CdSn(As₀.₆₂₅P₀.₃₇₅)₂ [I4̄2d, No. 122], substitutionally disordered alloy
functional: HSE06
theoretical band gap E_g: 0.6 eV

lead copper chloride Pb₂Cu₃Cl₈ [C2/m, No. 12]
functional: HSE06
theoretical band gap E_g: 0.1 eV

Cs₂N₂F [C2/m, No. 12]
functional: HSE06
theoretical band gap E_g: 1.1 eV

potassium sodium mercury fluoride KNa₂HgF₈ [P2/m, No. 10]
functional: r²SCAN
theoretical band gap E_g: 1.3 eV